[DFT-PBEsol] rhombohedral InAl4P5 in R3m, #160, -0.5% strain applied along the [0001] axis: mean transverse strain = 0.113 %
[DFT (LDA)] trigonal Zn8S7Se in P3m1, #156, +2% strain applied along the [0001] axis: mean transverse strain = -0.504 %
[PBE+D3(BJ)] hexagonal ReWS2Se2 in P-6m2, #187, -1% strain applied along the [1-100] axis: mean transverse strain = 0.217 %
[DFT-PBE] trigonal WMoN2 in P-3m1, #164, +3% strain applied along the [0001] axis: mean transverse strain = -0.702 %
[DFT-PBEsol] hexagonal Ni4Bi3Sb in P-6m2, #187, +1.5% strain applied along the [1-100] axis: mean transverse strain = -0.514 %
[DFT-PBE] tetragonal Mn2Fe3PdNi4 in P4mm, #99, +1% strain applied along the [110] axis: mean transverse strain = -0.342 %
[DFT-r2SCAN] tetragonal BaSrHf2O6 in P4/mmm, #123, -1% strain applied along the [110] axis: mean transverse strain = 0.260 %
[PBE+D3(BJ)] trigonal platinum disulphide (PtS2) in P-3m1, #164, -0.8% strain applied along the [1-100] axis: mean transverse strain = 0.352 %